Computed values

Formula  System  Functional  Remark  Magnitude of the saddle's imaginary frequency [THz]
Si vacancy defect on the Fe2P-type Pd2Si(0001) surface terminated by both Pd and Si atoms  lowest-energy termination, no surface reconstruction  r2SCAN  not checked against measurements; the crystal distorts easily, so it may depend on the cell  2.6